Computed values

CuHf2Bi3 (P-4m2, #115), substitutional arsenic impurity at the bismuth site (8-fold site), substitution level 1/12 by r2SCAN => substitution energy E_sub -0.9 eV
Sc2NO (R-3m), Lu substituting for Sc, 1 in 26 by r2SCAN+SOC => substitution energy E_sub 0.5 eV
ordered Hg0.75Zn0.25Te (I-42m, #121), substitutional copper impurity at the mercury site (site 1 of 2), substitution level 1/12 by MACE-MPA-0+D3(BJ) (machine-learned potential) => substitution energy E_sub 0.2 eV
stannite Cu2CdSiTe4 (I-42m, #121), substitutional tungsten impurity at the cadmium site, substitution level 1/4 by SevenNet-l3i5+D3(BJ) (machine-learned potential) => substitution energy E_sub 3.7 eV
hexagonal gallium monotelluride (P6_3/mmc, #194), substitutional bismuth impurity at the gallium site, substitution level 1/16 by SG4 (remark: doubtful: it includes the strain energy of another functional's geometry) => substitution energy E_sub 1.4 eV
SnPtS2Te2 (P3m1, #156), substitutional chlorine impurity at the sulfur site (site 1 of 2), substitution level 1/8 by r2SCAN+rVV10 => substitution energy E_sub -0.3 eV
Ca2Bi2Se5 (P-3m1, #164), substitutional cadmium impurity at the bismuth site, substitution level 1/8 by r2SCAN+D3(BJ) => substitution energy E_sub 0.6 eV
Sc8Bi3AsTe4 (R-3m, #166), substitutional sulfur impurity at the tellurium site (site 1 of 2), substitution level 1/8 by r2SCAN => substitution energy E_sub -0.3 eV
Be3ZnTe4 (P-43m, #215), substitutional arsenic impurity at the tellurium site, substitution level 1/32 by r2SCAN+SOC (remark: doubtful: it includes the strain energy of another functional's geometry) => substitution energy E_sub 1.1 eV
Pt7Cu (Fm-3m, #225), substitutional magnesium impurity at the copper site, substitution level 1/4 by r2SCAN+rVV10+SOC (remark: doubtful: it includes the strain energy of another functional's geometry) => substitution energy E_sub -2.1 eV
Y2ScAs2 (P4/mbm, #127), substitutional aluminum impurity at the arsenic site, substitution level 1/12 by HSE06 (remark: doubtful: it includes the strain energy of another functional's geometry) => substitution energy E_sub 2.4 eV
Y2Pt3AlGe4 (P-4m2, #115), substitutional indium impurity at the germanium site (site 3 of 3), substitution level 1/16 by PET-MAD-S 1.6 (machine-learned potential) => substitution energy E_sub 0.7 eV
2H-stannic sulfide (P-3m1, #164), substitutional selenium impurity at the tin site, substitution level 1/9 by r2SCAN (remark: doubtful: it includes the strain energy of another functional's geometry) => substitution energy E_sub 2.6 eV
ordered inverse spinel dizinc titanate, substitutional platinum impurity at the zinc site (6-fold site), substitution level 1/8 by HSE06 => substitution energy E_sub 3.9 eV
Ga2BAs2Sb (Cm), C substituting for B, 1 in 5 by MACE-MPA-0 (machine-learned potential) => substitution energy E_sub 2.1 eV
ScZrTi2P2 (I4mm), Cl substituting for P (next to 4 Sc, 4 Ti and 1 Zr), 1 in 10 by r2SCAN+SOC (remark: doubtful: it includes the strain energy of another functional's geometry) => substitution energy E_sub 1.7 eV